Simulation summary

With PET-OMat-S (machine-learned potential), we obtain for Ge4 Ni1 Pd5 Pt2 Si4 (space group I4mm) a polycrystalline transverse sound velocity of 2.057 km s⁻¹ and a θ_D from elastic constants of 279.5 K.
Calculations on a neutral vacant oxygen site (next to 2 Ga and 1 Ge) in Ga2 Ge1 O8 Sc2 (space group C2/m) (supercell size: 26 atoms) with LDA yield a calculated maximum bandgap in the neighbourhood of the Fermi energy of 1.288 eV and a calculated energy gap between occupied and unoccupied states of 1.288 eV.
Calculations on Nb8 V1 (space group C2/m) with r²SCAN yield a lattice constant a of 10.30 Å, a unit-cell parameter b of 9.824 Å, a unit-cell parameter c of 3.265 Å, a mass density of 8.378 g/cm^3, a ⟨d_NN⟩ of 2.782 Å and a mean separation ⟨d⟩ between vanadium and its 8 closest neighbors of 2.778 Å.
Calculations on Ba6Ni2SiO7 (space group P1) (middle pair) with r2SCAN0 (remark: doubtful: it includes the strain energy of another functional's geometry) yield a pair binding energy (negative = bound) of -2.901 eV.
Calculations on the (110) surface of Ag1 Se5 Sn4 (space group I4/m) (thickness t = 6.5 Å) with HSE06 (remark: doubtful: it includes the strain energy of another functional's geometry) yield a surface energy σ of 0.24 J/m2.
With LDA, we obtain for a neutral vacant calcium site (3-fold site) in Ca5 P2 Sb1 (space group I4/mcm) (supercell size: 32 atoms) a density of states within about 0.4 eV of the Fermi energy of 0.232 states/eV per atom.
With PBEsol+SOC, we obtain for Ir1 Mn1 Nb1 Ru1 (space group F-43m) a density of states within about 0.2 eV of the Fermi energy of 0.411 states/eV per atom, a maximum spin magnetic moment on a single atom of 3.611 μB and a largest orbital moment magnitude on any atom of 0.036 μB.
Calculations on a neutral vacant titanium site (site 4 of 5) in Hf3 Si8 Ti5 (space group Pm) (supercell size: 32 atoms) with r²SCAN yield an average outward movement of the atoms coordinating the defect site of -0.055 Å and a maximum displacement of a host atom from its unrelaxed position of 0.104 Å.